r2SCAN+U+rVV10 gives K₆Li₂MnMo₆O₂₄·12H₂O [R-3m] a computed smallest valence-to-conduction band separation at the same k-point of 2.91 eV.

derived from AFQMC on cohesion (with the RPA's size correction) predicts that SrSn3S4 [Pm] has a cohesive energy gain due to electron correlation of 1.82 eV per atom.